First-principles data

## bare Ir(111) surface, surface Ir atom (bonded to 9 Ir, and to N of the adsorbate; 0.1 Å above the adsorbate-free surface's top heavy atom; one of 2 alike) beside the adsorbed product of the step N2H4 → NH2* + NH2* (N2H4 dissociates at its N-N bond), at a coverage of 0.98/nm²
PBEsol ΔSCF on r²SCAN+rVV10 geometries results
remark: the product may have lower forms
Ir 4f7/2 binding energy (referenced to the Fermi level, calibrated to one measured line): 60.77 eV
EB(Ir 4f7/2) − EB(substrate Ir 4f7/2): -0.04 eV